Neutral magnesium on the lanthanum site (Mg_La) (site 3 of 3) in La5 Mg6 Sr1 in C2/m (24-atom simulation cell, with respect to the elemental phases) was studied in DFT-r2SCAN, where its formation energy E_f equals 0.7 eV.
Within rev-vdW-DF2, the neutral zinc self-interstitial (Zn_i) in Ga4 Ge3 Sr2 Zn1 in P-4m2 (40-atom simulation cell, with respect to the elemental phases) (remark: doubtful: it includes the strain energy of another functional's geometry) is found to have a formation energy E_f of 1.9 eV.
An ultrathin sheet of C1 Si1 in R3m (1-layer slab) was studied in DFT-HSE06, where its computed minimum direct energy gap equals 3.394 eV and its hole effective mass mh* harmonically averaged over directions equals 0.469 m0. In experiments on bulk C1 Si1 (cubic, F-43m), the smallest direct gap is 6.0 eV (300 K).
Within rSCAN, a B2 Ba1 Ir2(1 0 1) slab in I4/mmm (film 11.1 angstroms in thickness) is found to have a D(E) averaged from about 0.2 eV below to about 0.2 eV above EF of 0.425 states/eV per atom.
Pd1 Sc2 Si2 in P4/mbm was studied in DFT-HSE06 (remark: doubtful: it includes the strain energy of another functional's geometry), where its formation energy equals -1.0 eV per atom.
Within PET-OMat-S (machine-learned potential), a Cr1 W1(1 1 0) slab in Pm-3m (film 10.6 angstroms in thickness) is found to have a surface energy per unit area of 3.2 J m-2.
Within TM, palladium replacing platinum (Pd_Pt) (4-fold site) in Ir1 La2 Pt3 Si4 in P-4m2 (1 out of 12) (remark: doubtful: it includes the strain energy of another functional's geometry) is found to have a substitution energy of 0.4 eV.
Within optB88-vdW, an ultrathin sheet of Se3 Sn2 in P-3m1 (number of layers: 2) is found to have a D(E) averaged from about 0.2 eV below to about 0.2 eV above EF of 0.514 states/eV per atom.
Cl2 K1 Tl1 in R3m was studied in SevenNet-l3i5 (machine-learned potential), where its formation energy equals -1.5 eV per atom.
Within DFT-PBEsol, Hf substituting for Ta (next to 4 Nb and 4 Ta) in Ta3Nb2 in I4/mmm (1 in 15) is found to have a D(E) averaged from about 0.4 eV below to about 0.4 eV above EF of 1.374 states/eV per atom.
The (11-20) surface of RbLi2InCl6 in R-3 (9.6 Å film) was studied in DFT-HSE06, where its computed minimum direct energy gap equals 4.741 eV.
Zirconium replacing copper (Zr_Cu) in chalcopyrite CuBS2 (1 out of 10) was studied in N12 (remark: doubtful: the moment doesn't fit the electron count, so bands are partly filled on this k-mesh), where its total spin moment ms of the cell equals 1.37 Bohr magnetons and its largest local magnetic moment (spin contribution) equals 0.660 Bohr magnetons.
Co4 Ge4 Hf3 in C2/m was studied in SG4, where its D(E) averaged from about 0.4 eV below to about 0.4 eV above EF equals 0.693 states/eV per atom.
Within DFT-PBEsol, Ir3 Mg2 Zr1 in Cmmm is found to have a lowest zone-center optical phonon frequency (negative if imaginary) of 79.32 cm-1.
an As1 Hg1 P1(11-20) slab in R3m (film 10.2 angstroms in thickness) was studied in mTASK, where its CBM depth below vacuum equals 4.3 eV.
Within DFT-PBEsol, Ag1 Ga1 Pd2 Sc4 in R-3m is found to have a D(E) averaged from about 0.4 eV below to about 0.4 eV above EF of 0.760 states/eV per atom.
Within DFT-r2SCAN, neutral tellurium on the cadmium site (Te_Cd) in Cd1 Se2 Te2 Zn3 in R3m (32-atom simulation cell, with respect to the elemental phases) is found to have a formation energy E_f of 3.0 eV.
Within rSCAN, Bi1 Ir2 Sb1 Se2 in P2_1 is found to have a hole effective mass mh* harmonically averaged over directions of 0.361 m0 and a median energy of optical excitations of 3.350 eV.
Ga substituting for Se in Ag2SeO3 in P21/c (1 in 8) was studied in r2SCAN+rVV10 (remark: doubtful: it includes the strain energy of another functional's geometry), where its substitution energy equals -0.4 eV.
Hf1 Si1 W1 in Pnma was studied in HSEsol, where its D(E) averaged from about 0.4 eV below to about 0.4 eV above EF equals 0.302 states/eV per atom.
Within DFT-PBEsol, nitrogen replacing oxygen (N_O) (site 3 of 8) in Nb1 O8 Ti3 in Cm (1 out of 24) is found to have a substitution energy of 2.5 eV.
Rhenium replacing platinum (Re_Pt) (next to 3 Pt and 3 Te) in mitrofanovite Pt3Te4 in R-3m (1 out of 12) was studied in r2SCAN+SOC (remark: doubtful: it includes the strain energy of another functional's geometry), where its substitution energy equals 2.3 eV.
Within PBEsol+D3(BJ), Au6 Ba1 Ga4 Sr1 in P6/mmm (remark: doubtful: it includes the strain energy of another functional's geometry) is found to have a formation energy of -0.5 eV per atom.
Within PET-OMat-S (machine-learned potential), aluminum replacing germanium (Al_Ge) in Ge1 O6 Sr2 Zr1 in Fm-3m (1 out of 4) is found to have a substitution energy of -2.1 eV.
an Al1 Pt1 Y4 Zn2(11-20) slab in R-3m (film 12.4 angstroms in thickness) was studied in DFT (LDA) (remark: doubtful: it includes the strain energy of another functional's geometry), where its surface energy per unit area equals 1.4 J m-2.
A neutral platinum-site vacancy (V_Pt) (next to 6 Al and 3 Hf) in Al1 Hf1 Pt1 in P31m (27-atom simulation cell) was studied in DFT-HSE06, where its D(E) averaged from about 0.4 eV below to about 0.4 eV above EF equals 0.337 states/eV per atom.
Within DFT-HSE06, Cs6 K1 Na1 S4 in I-42m is found to have a V/N of 42 Å3/atom.
an Ag1 Nb1 Rb2 Se4(1 0 0) slab in Fddd (film 7.5 angstroms in thickness) was studied in SCAN+rVV10, where its workfunction equals 3.9 eV.
Within vdW-DF3-opt2, Ca1 Ge1 Pt1 Si2 in I4mm is found to have a D(E) averaged from about 0.4 eV below to about 0.4 eV above EF of 0.287 states/eV per atom.
Within DFT-HSE06, a neutral N vacancy (site 4 of 8) in ScGaAl6N8 in Pm (32-atom cell) is found to have a computed largest gap near EF of 2.630 eV and a computed energy gap between occupied and unoccupied states of 0.000 eV.
Within DFT-PBEsol, selenium replacing tellurium (Se_Te) in Cu2 S2 Si1 Te2 Zn1 in C2 (1 out of 8) is found to have a substitution energy of -0.5 eV.
a Ni8 Sb1(0 0 1) slab in I4/mmm (film 5.4 angstroms in thickness) was studied in DFT-HSE06, where its computed band gap equals 0.0 eV.